First-principles data

compound & case & theory & remark & theoretical thin-slab energy gap before the reaction step, taking surface states into account [eV] & position of the slab's highest filled level prior to reaction, with the vacuum level set to zero [eV] & E$_{LUMO}$ − E$_{vac}$ of the slab before reaction [eV] \\
\hline
Ge(100)-(2×1):H with one H per dimer atom & etch step (*Ge)2(*GeH)Ge• + ClF3(g) → (*Ge)2(*GeH)GeF + ClF2(g) (the dangling bond taking F from ClF3), 1.28 nm² surface cell & HSE06-D3(BJ)//r²SCAN+rVV10 & its k-points omit Γ, so the gap may be too wide & 1.09 & -5.11 & -4.02 \\